Crystal	Space group	Functional	Shear modulus (Hill average) [GPa]	Young's modulus (Hill average) [GPa]	Poisson's ratio (Hill average)	Longitudinal speed of sound in a polycrystal [km/s]	Transverse speed of sound in a polycrystal [km/s]
Si3CO8	C2, monoclinic	r²SCAN	26.57	69.98	0.317	6.682	3.460